Computed values

Calculations on LiAlO2 (lithium metaaluminate) (P4_12_12, tetragonal) with r2SCAN+rVV10 yield an ε(0) of 5.9.

Calculations on NaSnSbTe3 (P3m1) with r2SCAN+rVV10 yield an ε(0) of 93.4.

Calculations on LiSc(CN2)2 (P2/m, monoclinic) with DFT-PBEsol yield an ε(0) of 16.8.

With DFT (LDA), we obtain for Sn2O3 (tin sesquioxide) (Pmn2_1, orthorhombic) an ε(0) of 12.7.